Calculated properties

DFT-HSE06 gives missing O atom with H added, near the boundary of amorphous HfO₂ on amorphous InGaZnO₄ (0.8 Å into the amorphous InGaZnO4 from interface 1) (remark: one site in one model; one charge is only metastable; the glass itself may hold the carrier; the passivant doesn't stay bonded at the defect; includes a wider rearrangement of the stack; this method missed its lab check) a (+3/+1) charge transition level above the a-InGaZnO₄ VBM of 3.46 eV.